Relaxed structures from a DFT study of Zr on Co's site at the basal ⟨a⟩ edge dislocation in Co (P63/mmc)

They can include metastable forms and reference structures, such as a clean host or a free molecule. Learned potentials proposed many of the starting structures, and made any amorphous part.

The defect in the dipole's cell (Co743Zr, net moment 1230.2 μB), relaxed in RPBE with the first 506 atoms held:
744
Lattice="39.1538 0 0 0.0682 24.4975 2.1788 0 0 8.7151" pbc="T T T"
Co 9.427 5.296 0.511
Co 12.111 5.293 0.528
Co 4.012 5.225 0.642
Co 6.728 5.303 0.561
Co 14.832 5.261 0.603
Co 38.115 0.956 0.746
Co 1.569 1.085 0.725
Co 17.309 1.12 0.718
Co 4.181 1.202 0.7
Co 14.694 1.227 0.691
Co 6.795 1.272 0.68
Co 9.428 1.291 0.673
Co 12.07 1.279 0.676
Co 25.227 4.828 0.71
Co 27.77 4.785 0.712
Co 30.311 4.782 0.713
Co 32.853 4.818 0.712
Co 22.678 4.904 0.705
Co 35.397 4.888 0.71
Co 20.113 5.01 0.694
Co 37.952 4.985 0.704
Co 1.378 5.101 0.686
Co 17.511 5.135 0.667
Co 5.88 9.446 0.857
Co 10.704 9.447 0.927
Co 8.297 9.457 0.914
Co 13.114 9.45 0.887
Co 8.098 3.301 1.234
Co 10.758 3.294 1.22
Co 2.815 3.167 1.345
Co 16.056 3.208 1.316
Co 5.452 3.277 1.287
Co 13.414 3.287 1.257
Co 34.178 2.823 1.438
Co 21.295 2.939 1.408
Co 36.756 2.914 1.421
Co 0.197 3.033 1.391
Co 18.688 3.068 1.37
Co 26.546 6.84 1.409
Co 29.05 6.818 1.407
Co 31.555 6.834 1.409
Co 24.046 6.899 1.417
Co 34.058 6.886 1.416
Co 21.556 6.989 1.432
Co 36.555 6.968 1.428
Co 39.034 7.077 1.449
Co 33.972 10.98 1.388
Co 21.711 11.099 1.433
Co 36.426 11.074 1.426
Co 19.091 7.109 1.463
Co 2.326 7.209 1.496
Co 16.668 7.256 1.538
Co 19.27 11.233 1.478
Co 38.873 11.199 1.466
Co 2.159 11.333 1.507
Co 16.831 11.371 1.524
Co 38.774 15.333 1.453
Co 2.073 15.455 1.482
Co 4.541 15.55 1.504
Co 16.923 15.485 1.489
Co 7.018 15.61 1.521
Co 9.498 15.634 1.53
Co 11.977 15.621 1.527
Co 14.454 15.571 1.511
Co 4.726 7.351 1.606
Co 4.603 11.448 1.552
Co 7.053 11.51 1.598
Co 9.497 11.519 1.625
Co 11.937 11.513 1.614
Co 14.385 11.471 1.573
Co 7.105 7.394 1.748
Co 14.284 7.38 1.679
Co 9.499 7.357 1.81
Co 11.901 7.366 1.789
Co 8.084 5.301 2.708
Co 10.768 5.293 2.689
Co 13.466 5.29 2.739
Co 2.685 5.163 2.847
Co 16.184 5.202 2.819
Co 5.364 5.279 2.782
Co 24.104 8.946 2.848
Co 26.58 8.887 2.831
Co 29.059 8.865 2.824
Co 31.539 8.88 2.83
Co 34.017 8.931 2.846
Co 36.408 13.135 2.837
Co 36.815 0.895 2.934
Co 0.264 1.021 2.915
Co 2.875 1.147 2.892
Co 18.617 1.054 2.909
Co 5.487 1.244 2.867
Co 16.001 1.18 2.883
Co 8.109 1.286 2.854
Co 10.75 1.288 2.852
Co 13.384 1.26 2.861
Co 26.499 4.802 2.89
Co 29.041 4.779 2.891
Co 31.582 4.795 2.891
Co 34.124 4.849 2.89
Co 23.953 4.862 2.887
Co 36.673 4.933 2.886
Co 0.084 5.042 2.875
Co 21.398 4.954 2.88
Co 18.818 5.07 2.862
Co 21.639 9.041 2.872
Co 36.488 9.019 2.867
Co 38.945 9.135 2.894
Co 19.189 9.169 2.905
Co 2.234 9.27 2.934
Co 19.297 13.301 2.887
Co 38.848 13.268 2.879
Co 2.138 13.397 2.919
Co 16.854 13.429 2.932
Co 38.682 17.392 2.898
Co 2 17.507 2.923
Co 17 17.535 2.927
Co 4.494 17.596 2.936
Co 14.507 17.618 2.94
Co 6.996 17.656 2.944
Co 9.501 17.681 2.947
Co 12.005 17.668 2.946
Co 1.774 21.559 2.94
Co 17.234 21.588 2.938
Co 4.356 21.657 2.92
Co 6.929 21.723 2.91
Co 12.077 21.736 2.91
Co 14.652 21.68 2.919
Co 9.502 21.751 2.907
Co 16.754 9.315 2.956
Co 4.665 9.403 2.997
Co 14.325 9.43 3.032
Co 4.591 13.5 2.958
Co 14.402 13.522 2.971
Co 7.047 13.562 2.987
Co 9.499 13.581 2.998
Co 11.949 13.57 2.994
Co 38.328 21.434 2.974
Co 9.501 9.449 3.107
Co 7.091 9.462 3.068
Co 11.908 9.45 3.091
Co 6.774 3.299 3.437
Co 9.428 3.297 3.399
Co 12.088 3.293 3.412
Co 1.503 3.099 3.549
Co 17.375 3.14 3.523
Co 4.133 3.23 3.496
Co 14.736 3.26 3.465
Co 35.466 2.864 3.609
Co 19.995 3.001 3.57
Co 38.051 2.971 3.586
Co 27.798 6.824 3.586
Co 30.302 6.821 3.586
Co 22.799 6.94 3.602
Co 25.295 6.865 3.591
Co 32.807 6.855 3.591
Co 35.308 6.923 3.6
Co 20.319 7.046 3.622
Co 37.798 7.02 3.615
Co 1.109 7.141 3.646
Co 35.2 11.022 3.585
Co 37.65 11.134 3.625
Co 20.49 11.164 3.634
Co 37.553 15.265 3.612
Co 0.845 15.397 3.647
Co 3.142 19.59 3.646
Co 15.861 19.616 3.647
Co 5.689 19.667 3.643
Co 8.231 19.712 3.642
Co 10.772 19.718 3.642
Co 13.314 19.685 3.644
Co 36.955 23.383 3.635
Co 0.411 23.512 3.613
Co 18.601 23.545 3.607
Co 3.012 23.633 3.595
Co 5.606 23.722 3.579
Co 13.402 23.739 3.573
Co 15.998 23.662 3.589
Co 8.2 23.768 3.565
Co 10.802 23.773 3.561
Co 17.873 7.18 3.671
Co 3.531 7.281 3.721
Co 0.939 11.266 3.665
Co 18.051 11.304 3.68
Co 3.38 11.396 3.708
Co 15.61 11.429 3.727
Co 18.152 15.428 3.654
Co 3.305 15.506 3.672
Co 15.69 15.533 3.68
Co 5.779 15.585 3.692
Co 8.258 15.627 3.706
Co 10.738 15.632 3.709
Co 13.216 15.601 3.699
Co 0.583 19.487 3.654
Co 15.473 7.331 3.782
Co 5.828 11.487 3.755
Co 8.277 11.519 3.794
Co 10.717 11.517 3.803
Co 13.16 11.499 3.775
Co 5.916 7.396 3.861
Co 13.095 7.382 3.925
Co 8.299 7.373 3.97
Co 10.701 7.354 3.988
Co 6.728 5.302 4.919
Co 9.427 5.296 4.868
Co 12.111 5.294 4.886
Co 14.694 1.227 5.049
Co 6.795 1.272 5.037
Co 9.428 1.291 5.031
Co 12.07 1.279 5.034
Co 1.378 5.101 5.043
Co 17.511 5.135 5.024
Co 4.011 5.226 4.999
Co 14.831 5.261 4.96
Co 25.342 8.911 5.017
Co 27.82 8.871 5.004
Co 30.299 8.868 5.004
Co 32.779 8.901 5.016
Co 22.87 8.989 5.038
Co 35.254 8.971 5.035
Co 37.628 13.2 5.037
Co 38.115 0.956 5.104
Co 1.569 1.085 5.083
Co 17.309 1.12 5.075
Co 4.181 1.202 5.058
Co 25.227 4.828 5.067
Co 27.77 4.785 5.07
Co 30.311 4.782 5.07
Co 32.853 4.818 5.07
Co 22.678 4.904 5.063
Co 35.397 4.888 5.068
Co 20.113 5.01 5.052
Co 37.952 4.985 5.061
Co 20.412 9.102 5.065
Co 37.719 9.074 5.058
Co 1.014 9.201 5.09
Co 17.97 9.241 5.106
Co 3.45 9.34 5.14
Co 0.915 13.334 5.078
Co 18.077 13.368 5.088
Co 3.363 13.453 5.117
Co 15.628 13.481 5.131
Co 0.76 17.452 5.092
Co 3.245 17.555 5.109
Co 5.744 17.63 5.119
Co 13.257 17.647 5.123
Co 15.755 17.58 5.113
Co 8.248 17.673 5.125
Co 10.753 17.679 5.126
Co 0.477 21.499 5.134
Co 3.067 21.612 5.108
Co 15.941 21.639 5.106
Co 5.642 21.695 5.093
Co 8.215 21.742 5.087
Co 10.789 21.749 5.087
Co 13.364 21.713 5.092
Co 5.88 9.446 5.214
Co 15.539 9.382 5.171
Co 13.114 9.45 5.245
Co 5.819 13.536 5.153
Co 8.274 13.576 5.174
Co 10.724 13.579 5.176
Co 13.175 13.552 5.164
Co 10.704 9.447 5.285
Co 8.297 9.457 5.272
Co 5.452 3.278 5.645
Co 8.099 3.301 5.591
Co 10.759 3.294 5.577
Co 13.414 3.287 5.615
Co 0.197 3.033 5.748
Co 18.688 3.068 5.727
Co 2.815 3.167 5.703
Co 16.056 3.208 5.674
Co 33.972 10.98 5.746
Co 6.902 23.75 5.75
Co 9.5 23.775 5.739
Co 12.103 23.761 5.744
Co 34.178 2.823 5.795
Co 21.295 2.939 5.766
Co 36.756 2.914 5.778
Co 26.546 6.84 5.767
Co 29.05 6.818 5.765
Co 31.555 6.834 5.767
Co 24.046 6.899 5.774
Co 34.058 6.886 5.774
Co 21.556 6.989 5.789
Co 36.555 6.968 5.786
Co 19.091 7.109 5.82
Co 39.034 7.077 5.806
Co 21.711 11.099 5.791
Co 36.426 11.074 5.784
Co 19.27 11.233 5.835
Co 38.873 11.199 5.823
Co 38.774 15.333 5.81
Co 2.073 15.455 5.839
Co 16.923 15.485 5.847
Co 38.447 19.429 5.842
Co 1.865 19.542 5.828
Co 4.416 19.633 5.823
Co 17.138 19.57 5.829
Co 6.96 19.694 5.821
Co 9.501 19.72 5.82
Co 12.043 19.706 5.822
Co 14.587 19.655 5.824
Co 38.261 23.447 5.803
Co 1.712 23.575 5.783
Co 17.298 23.608 5.777
Co 4.309 23.683 5.766
Co 14.7 23.706 5.76
Co 2.326 7.209 5.854
Co 16.668 7.256 5.895
Co 2.159 11.333 5.865
Co 4.603 11.448 5.91
Co 16.831 11.371 5.882
Co 14.385 11.471 5.93
Co 4.541 15.55 5.861
Co 7.018 15.61 5.879
Co 9.498 15.634 5.888
Co 11.977 15.621 5.884
Co 14.454 15.571 5.869
Co 4.726 7.352 5.964
Co 14.284 7.38 6.036
Co 7.053 11.51 5.956
Co 9.497 11.519 5.982
Co 11.937 11.513 5.972
Co 7.105 7.393 6.106
Co 11.901 7.366 6.147
Co 9.498 7.357 6.167
Co 10.768 5.293 7.047
Co 5.364 5.28 7.14
Co 8.084 5.301 7.065
Co 13.467 5.29 7.097
Co 2.875 1.147 7.249
Co 5.487 1.244 7.225
Co 16.001 1.18 7.24
Co 8.109 1.286 7.211
Co 10.75 1.288 7.21
Co 13.385 1.26 7.218
Co 26.499 4.802 7.247
Co 29.041 4.779 7.249
Co 31.582 4.795 7.249
Co 34.124 4.849 7.248
Co 23.953 4.862 7.244
Co 36.673 4.933 7.244
Co 0.084 5.042 7.233
Co 21.398 4.954 7.237
Co 18.818 5.07 7.22
Co 2.685 5.163 7.205
Co 16.184 5.202 7.176
Co 24.104 8.946 7.205
Co 26.58 8.887 7.188
Co 29.059 8.865 7.181
Co 31.539 8.88 7.188
Co 34.017 8.931 7.204
Co 21.639 9.041 7.229
Co 36.488 9.019 7.225
Co 36.408 13.135 7.194
Co 19.297 13.3 7.245
Co 38.848 13.268 7.237
Co 36.815 0.895 7.292
Co 0.264 1.021 7.273
Co 18.617 1.054 7.266
Co 38.945 9.135 7.252
Co 19.189 9.169 7.262
Co 2.234 9.27 7.291
Co 16.754 9.314 7.314
Co 2.138 13.397 7.276
Co 16.854 13.429 7.289
Co 4.591 13.5 7.315
Co 14.402 13.522 7.328
Co 7.047 13.562 7.345
Co 38.682 17.392 7.256
Co 2 17.507 7.28
Co 17.001 17.535 7.285
Co 4.494 17.596 7.293
Co 14.507 17.618 7.297
Co 6.996 17.656 7.302
Co 9.501 17.681 7.305
Co 12.005 17.668 7.304
Co 38.328 21.434 7.332
Co 1.774 21.558 7.298
Co 17.234 21.588 7.296
Co 4.356 21.658 7.278
Co 6.929 21.723 7.268
Co 12.077 21.736 7.267
Co 14.652 21.68 7.276
Co 9.502 21.751 7.265
Co 4.665 9.403 7.354
Co 14.325 9.43 7.389
Co 7.091 9.461 7.426
Co 11.908 9.45 7.449
Co 9.499 13.581 7.356
Co 11.949 13.57 7.351
Co 9.501 9.449 7.464
Co 6.773 3.299 7.794
Co 9.428 3.296 7.756
Co 12.088 3.293 7.769
Co 14.736 3.26 7.823
Co 19.995 3.001 7.927
Co 38.051 2.971 7.944
Co 1.503 3.099 7.906
Co 17.375 3.14 7.881
Co 4.133 3.23 7.853
Co 27.798 6.824 7.944
Co 30.302 6.821 7.944
Co 25.295 6.865 7.948
Co 32.807 6.855 7.948
Co 35.2 11.022 7.943
Co 5.605 23.722 7.937
Co 13.402 23.739 7.93
Co 15.998 23.662 7.947
Co 8.2 23.768 7.922
Co 10.802 23.773 7.919
Co 35.466 2.864 7.967
Co 22.799 6.94 7.959
Co 35.308 6.923 7.958
Co 20.319 7.046 7.98
Co 37.798 7.02 7.973
Co 1.109 7.141 8.003
Co 17.873 7.18 8.028
Co 37.65 11.134 7.982
Co 20.49 11.164 7.992
Co 0.939 11.266 8.022
Co 18.051 11.304 8.037
Co 37.553 15.265 7.969
Co 0.845 15.397 8.005
Co 18.152 15.428 8.011
Co 3.305 15.506 8.03
Co 15.69 15.532 8.037
Co 5.779 15.585 8.049
Co 0.583 19.487 8.012
Co 3.142 19.59 8.003
Co 15.861 19.616 8.005
Co 5.689 19.667 8
Co 8.231 19.712 7.999
Co 10.772 19.718 8
Co 13.314 19.685 8.001
Co 36.955 23.383 7.993
Co 0.411 23.512 7.971
Co 18.601 23.545 7.965
Co 3.012 23.633 7.953
Co 3.531 7.281 8.078
Co 15.473 7.33 8.139
Co 3.38 11.396 8.066
Co 15.61 11.429 8.085
Co 5.828 11.487 8.112
Co 13.16 11.5 8.132
Co 8.258 15.627 8.063
Co 10.738 15.632 8.067
Co 13.216 15.601 8.056
Co 5.916 7.397 8.218
Co 8.276 11.519 8.152
Co 10.717 11.517 8.16
Co 8.298 7.372 8.327
Co 10.701 7.354 8.346
Co 13.095 7.382 8.282
Co 25.342 8.911 9.374
Co 27.82 8.871 9.362
Co 30.299 8.868 9.361
Co 32.779 8.901 9.373
Co 22.87 8.989 9.395
Co 35.254 8.971 9.392
Co 20.412 9.102 9.423
Co 37.719 9.074 9.416
Co 1.014 9.201 9.448
Co 37.628 13.2 9.395
Co 0.915 13.334 9.435
Co 18.077 13.368 9.446
Co 0.76 17.452 9.449
Co 5.642 21.695 9.45
Co 8.215 21.742 9.444
Co 10.789 21.749 9.444
Co 13.364 21.713 9.449
Co 17.97 9.241 9.464
Co 3.45 9.34 9.498
Co 15.539 9.382 9.529
Co 3.363 13.453 9.475
Co 5.819 13.536 9.511
Co 15.628 13.481 9.489
Co 8.274 13.576 9.531
Co 10.724 13.579 9.534
Co 13.175 13.551 9.521
Co 3.245 17.555 9.466
Co 5.744 17.63 9.477
Co 13.257 17.647 9.48
Co 15.755 17.58 9.471
Co 8.248 17.673 9.482
Co 10.753 17.679 9.484
Co 0.477 21.499 9.492
Co 3.066 21.612 9.465
Co 15.941 21.639 9.463
Co 1.712 23.575 10.14
Co 17.298 23.608 10.134
Co 4.309 23.683 10.124
Co 6.902 23.75 10.108
Co 14.7 23.706 10.117
Co 9.5 23.776 10.097
Co 12.103 23.761 10.102
Co 38.447 19.429 10.2
Co 1.865 19.542 10.185
Co 4.416 19.632 10.18
Co 17.138 19.57 10.187
Co 6.96 19.694 10.178
Co 9.501 19.72 10.178
Co 12.043 19.706 10.179
Co 14.587 19.655 10.181
Co 38.261 23.447 10.16
Co 19.92 0.992 0.739
Co 27.723 0.713 0.78
Co 30.328 0.733 0.79
Co 25.124 0.784 0.773
Co 32.925 0.764 0.776
Co 35.518 0.844 0.762
Co 22.526 0.868 0.756
Co 29.028 2.744 1.446
Co 23.881 2.843 1.428
Co 26.46 2.771 1.441
Co 31.605 2.769 1.443
Co 26.612 10.926 1.369
Co 29.068 10.905 1.361
Co 31.52 10.922 1.368
Co 24.158 10.992 1.397
Co 24.255 15.104 1.363
Co 33.906 15.072 1.355
Co 21.822 15.231 1.424
Co 36.335 15.198 1.413
Co 19.38 15.365 1.46
Co 29.109 17.043 2.593
Co 31.482 17.095 2.617
Co 29.073 12.948 2.743
Co 26.675 16.97 2.658
Co 33.854 17.119 2.741
Co 24.174 13.04 2.8
Co 26.628 12.961 2.765
Co 31.518 12.971 2.755
Co 33.965 13.028 2.798
Co 21.736 13.166 2.847
Co 24.321 17.16 2.763
Co 36.245 17.258 2.848
Co 23.823 0.816 2.938
Co 34.223 0.8 2.946
Co 21.222 0.929 2.925
Co 21.92 17.29 2.859
Co 19.477 17.422 2.903
Co 26.427 0.739 2.959
Co 29.021 0.713 2.969
Co 31.63 0.739 2.958
Co 25.114 21.186 3.046
Co 22.43 21.34 2.989
Co 35.717 21.305 3.009
Co 19.817 21.47 2.954
Co 30.399 21.17 3.107
Co 33.082 21.208 3.058
Co 27.751 21.249 3.196
Co 27.84 10.911 3.542
Co 30.295 10.908 3.542
Co 25.449 15.013 3.512
Co 27.88 14.996 3.464
Co 30.288 15.007 3.457
Co 32.697 15.036 3.503
Co 30.317 2.748 3.622
Co 25.17 2.799 3.612
Co 27.744 2.754 3.623
Co 32.891 2.791 3.619
Co 22.59 2.887 3.597
Co 32.747 10.946 3.556
Co 22.932 11.042 3.595
Co 25.383 10.953 3.561
Co 35.123 15.129 3.567
Co 23.033 15.163 3.577
Co 20.6 15.299 3.623
Co 23.816 23.292 3.639
Co 21.202 23.42 3.621
Co 34.528 19.248 3.722
Co 23.583 19.28 3.7
Co 20.975 19.401 3.664
Co 37.158 19.368 3.676
Co 18.409 19.516 3.652
Co 26.424 23.228 3.663
Co 29.107 23.209 3.669
Co 31.737 23.213 3.666
Co 34.351 23.279 3.655
Co 31.837 19.185 3.804
Co 26.279 19.139 3.883
Co 29.18 19.167 3.922
Co 27.887 17.134 4.733
Co 30.293 17.089 4.757
Co 27.851 12.952 4.931
Co 30.293 12.959 4.925
Co 25.497 17.047 4.875
Co 32.667 17.092 4.853
Co 25.402 12.996 4.965
Co 32.74 12.995 4.955
Co 22.956 13.1 5.003
Co 35.187 13.077 4.997
Co 20.518 13.233 5.046
Co 23.123 17.224 5.002
Co 35.044 17.188 4.983
Co 27.724 0.723 5.141
Co 30.33 0.723 5.144
Co 25.12 0.777 5.126
Co 32.93 0.768 5.13
Co 35.52 0.845 5.119
Co 22.52 0.873 5.109
Co 19.918 0.993 5.095
Co 37.457 17.325 5.058
Co 20.703 17.359 5.065
Co 18.242 17.48 5.096
Co 21.113 21.409 5.145
Co 18.519 21.534 5.122
Co 23.738 21.281 5.182
Co 34.409 21.252 5.209
Co 37.029 21.372 5.167
Co 26.397 21.17 5.306
Co 29.099 21.183 5.344
Co 31.772 21.2 5.254
Co 29.079 15.023 5.619
Co 26.613 10.925 5.726
Co 29.067 10.904 5.718
Co 31.519 10.925 5.727
Co 26.672 15.019 5.651
Co 31.488 15.02 5.657
Co 24.241 15.083 5.731
Co 33.908 15.074 5.714
Co 29.03 2.744 5.803
Co 23.881 2.842 5.784
Co 26.457 2.769 5.798
Co 31.605 2.768 5.799
Co 24.157 10.994 5.757
Co 21.818 15.23 5.782
Co 36.337 15.197 5.771
Co 19.379 15.365 5.819
Co 19.686 19.461 5.835
Co 27.76 23.184 5.839
Co 30.423 23.21 5.842
Co 33.048 23.246 5.841
Co 25.12 23.259 5.824
Co 35.655 23.33 5.823
Co 22.505 23.359 5.808
Co 19.898 23.485 5.793
Co 24.878 19.204 5.891
Co 33.195 19.209 5.937
Co 22.263 19.345 5.854
Co 35.856 19.31 5.872
Co 27.74 19.194 6.003
Co 30.523 19.182 5.984
Co 29.082 17.119 6.899
Co 26.711 17.101 6.959
Co 31.467 17.091 6.979
Co 26.62 12.966 7.12
Co 29.081 12.953 7.098
Co 31.516 12.976 7.118
Co 24.33 17.144 7.125
Co 33.846 17.128 7.099
Co 24.177 13.046 7.166
Co 33.965 13.029 7.155
Co 21.737 13.165 7.204
Co 21.925 17.295 7.218
Co 36.242 17.258 7.207
Co 26.423 0.734 7.311
Co 29.024 0.707 7.322
Co 31.635 0.75 7.315
Co 23.819 0.828 7.296
Co 34.224 0.803 7.304
Co 21.221 0.932 7.282
Co 19.478 17.422 7.262
Co 22.413 21.349 7.341
Co 19.814 21.472 7.31
Co 25.018 21.243 7.385
Co 33.1 21.22 7.41
Co 35.72 21.308 7.365
Co 30.479 21.201 7.453
Co 27.743 21.143 7.552
Co 27.876 14.971 7.785
Co 30.279 15.039 7.818
Co 27.84 10.91 7.896
Co 30.293 10.908 7.899
Co 32.747 10.947 7.913
Co 25.385 10.953 7.918
Co 32.695 15.036 7.859
Co 25.465 15.057 7.868
Co 35.121 15.132 7.924
Co 23.035 15.16 7.936
Co 27.744 2.748 7.979
Co 30.316 2.749 7.98
Co 25.172 2.8 7.97
Co 32.892 2.793 7.978
Co 22.589 2.889 7.956
Co 22.932 11.044 7.953
Co 20.601 15.299 7.98
Co 26.172 19.196 8.016
Co 20.971 19.403 8.021
Co 37.159 19.368 8.033
Co 18.408 19.516 8.01
Co 26.436 23.227 7.994
Co 29.093 23.198 8.004
Co 31.741 23.228 8.027
Co 23.808 23.311 8.001
Co 34.353 23.284 8.013
Co 21.199 23.424 7.979
Co 29.242 19.198 8.086
Co 31.859 19.193 8.145
Co 23.565 19.281 8.051
Co 34.533 19.254 8.08
Co 27.902 16.952 9.073
Co 30.259 17.163 9.127
Co 25.541 17.134 9.233
Co 32.652 17.084 9.208
Co 27.853 12.946 9.285
Co 25.397 12.998 9.317
Co 30.298 12.957 9.279
Co 32.741 12.996 9.313
Co 35.036 17.191 9.338
Co 22.956 13.104 9.363
Co 35.187 13.077 9.354
Co 20.519 13.234 9.404
Co 23.135 17.219 9.355
Co 37.455 17.325 9.415
Co 20.708 17.359 9.421
Co 18.243 17.479 9.453
Co 23.714 21.292 9.547
Co 21.111 21.41 9.505
Co 37.028 21.372 9.525
Co 18.52 21.533 9.48
Co 31.792 21.206 9.615
Co 26.288 21.285 9.566
Co 29.197 21.27 9.618
Co 34.41 21.253 9.57
Co 26.669 14.987 10.006
Co 29.083 14.996 9.986
Co 31.481 15.029 10.007
Co 22.261 19.341 10.212
Co 35.858 19.309 10.231
Co 19.684 19.46 10.193
Co 27.759 23.167 10.199
Co 30.444 23.232 10.217
Co 25.099 23.281 10.201
Co 33.055 23.253 10.201
Co 35.657 23.331 10.182
Co 22.498 23.366 10.169
Co 19.897 23.486 10.151
Co 24.835 19.224 10.255
Zr 27.708 19.208 10.307
Co 33.197 19.202 10.293
Co 30.591 19.198 10.358
